| compound | system | functional | remark | result |
|---|---|---|---|---|
| adsorbed CH$_{3}$ on NiAl(110) (mixed Al/Ni termination, Cl precoverage 7.5 nm⁻²) | slab area 0.94 × 10⁻¹⁴ cm² per cell | RPBE//rev-vdW-DF2 | the same calculation in rev-vdW-DF2 missed its lab check on clean surfaces | adsorption energy (negative values indicate binding) -1.19 eV; change in E$_{ads}$ with respect to the pristine surface (positive = less strongly bound) -0.07 eV |
| HCl on GaN(0001) carrying F at a 3:4 ratio to the top Ga atoms | non-dissociative adsorption, θ = 0.95 nm⁻² | HSE06-D3//r²SCAN+rVV10 | not checked against measurements; the slab has an unscreened polarization field; at best metastable, as a reacted form is lower in r2SCAN+rVV10 | E$_{ads}$ (negative for stable adsorption) -0.21 eV |
| MoO$_{2}$Br on Mo(321) | - | optB88-vdW//rev-vdW-DF2 | the same calculation in rev-vdW-DF2 missed its lab check; some starts fell apart, so it may be short-lived | adsorption energy (negative values indicate binding) -6.76 eV; formation energy ΔE$_{f}$ with respect to solid molybdenum and gaseous HBr, H$_{2}$O and H$_{2}$ -5.36 eV |
| NH adsorbed on fluorinated α-Al2O3(0001), with 15.3 bridging F per nm² | coverage 0.73 per nm², intact | r²SCAN+rVV10 | not checked against measurements; at best metastable, as a reacted form is lower in r2SCAN+rVV10 | E$_{ads}$ (negative for stable adsorption) -0.11 eV |
| NiCp2 adsorbed on hydroxylated anatase TiO2(001), with 4.7 terminal OH per nm² | non-dissociative adsorption, θ = 0.78 nm⁻² | RPBE-D3//r²SCAN+rVV10 | not checked against measurements; the gap nearly closes, so it's sensitive to the cell and method; the real surface's reconstruction is left out | E$_{ads}$ (negative for stable adsorption) -0.84 eV |
| HCl adsorbed on hydroxylated monoclinic ZrO$_{2}$($\bar{1}$11), with 2.3 terminal OH, 2.3 bridging OH and 2.3 H$_{2}$O per nm² | non-dissociative adsorption, θ = 0.75 nm⁻² | HSE06-D3//r²SCAN+rVV10 | not checked against measurements; at best metastable, as a reacted form is lower in r2SCAN+rVV10 | E$_{ads}$ (negative for stable adsorption) -0.46 eV |
| atomic H adsorbed on β-Si3N4(10-10) with 4.5 NH2 and 4.5 NH per nm² | coverage 0.76 per nm² | RPBE-D3//r²SCAN+rVV10 | not checked against measurements; a self-trapped state could be lower | E$_{ads}$ (negative for stable adsorption) -0.42 eV; energy of adsorption from half an isolated H$_{2}$ molecule 1.87 eV |
| Cu(iPr-amd) adsorbed on Cu(111) | iPr-amd: N,N'-diisopropylacetamidinate | RPBE//rev-vdW-DF2 | the same calculation in rev-vdW-DF2 missed its lab check | adsorption energy (negative values indicate binding) -1.17 eV; formation energy ΔE$_{f}$ with respect to solid copper and gaseous CH$_{4}$, NH$_{3}$ and H$_{2}$ 9.69 eV |
| CH$_{3}$ adsorbed on the N-terminated (10$\bar{1}$1) surface of ε-TaN | - | RPBE//rev-vdW-DF2 | the same calculation in rev-vdW-DF2 missed its lab check | adsorption energy (negative values indicate binding) -2.31 eV; formation energy ΔE$_{f}$ with respect to gaseous CH$_{4}$ and H$_{2}$ 0.06 eV |
| acetone adsorbed on amorphous SiO2 with 4.1 Si-CH3 per nm² | non-dissociative adsorption, θ = 0.69 nm⁻² | ωB97M-V//r²SCAN+rVV10 | not checked against measurements; one small patch, and a learned potential made the glass; at best metastable, as a reacted form is lower in r2SCAN+rVV10 | E$_{ads}$ (negative for stable adsorption) -0.56 eV |
| Zr(NEtMe)4 adsorbed on bare TiN(100) | non-dissociative adsorption, θ = 0.56 nm⁻² | r²SCAN+rVV10 | this method missed its lab check | E$_{ads}$ (negative for stable adsorption) -2.98 eV |
| PH$_{3}$ adsorption complex on clean Ni(111) | non-dissociative adsorption, θ = 1.20 nm⁻² | r²SCAN+rVV10 | this method missed its lab check; at best metastable, as a reacted form is lower in r2SCAN+rVV10 | E$_{ads}$ (negative for stable adsorption) -1.64 eV |
| Hf(NEtMe)4 adsorbed on a free monolayer of h-BN | non-dissociative adsorption, θ = 0.74 nm⁻² | ωB97M-V//r²SCAN+rVV10 | not checked against measurements | E$_{ads}$ (negative for stable adsorption) -0.88 eV |
| SF6 adsorbed on fluorinated monoclinic HfO2(-111), with 18.3 F per nm² | coverage 0.76 per nm², intact | r²SCAN+rVV10 | not checked against measurements; the surface is metastable, as it has a lower form | E$_{ads}$ (negative for stable adsorption) -0.36 eV |
| HfCp(NMe2)3 adsorbed on bare Ge(100), with buckled dimers (p(2×2)) | non-dissociative adsorption, θ = 0.78 nm⁻² | ωB97M-V//r²SCAN+rVV10 | the same calculation in r2SCAN+rVV10 missed its lab check; partly dissociated, with a bond stretched by over 18% | E$_{ads}$ (negative for stable adsorption) -2.24 eV |
| IrF$_{6}$ adsorbed on Ir(111) with an Si precoverage of 7.8 nm⁻² | slab area 1.03 × 10⁻¹⁴ cm² per cell | rev-vdW-DF2 | this method missed its lab check on clean surfaces; the surface itself rearranges; an adsorbed state may be short-lived; it may split as it lands | adsorption energy (negative values indicate binding) -4.50 eV |